Simulation summary

[HSE06] Mg8Ag2In(010) surface in #44, 14.2 Å thick film (remark: doubtful): mean density of states in a window of roughly ±0.2 eV centred on EF = 0.375 states/eV per atom
[LDA] MgCu2In(110) surface in #225, 11.1 Å thick film: mean density of states in a window of roughly ±0.2 eV centred on EF = 0.290 states/eV per atom
[LDA] tetragonal GeP in I4mm: mean density of states in a window of roughly ±0.2 eV centred on EF = 0.209 states/eV per atom, mean carrier speed at the Fermi energy = 14.54 10⁵ m/s
[GAM] Hf2Ni4ZnAl in P-3m1, (10-10) surface, 10.5 Å film: mean density of states in a window of roughly ±0.2 eV centred on EF = 0.635 states/eV per atom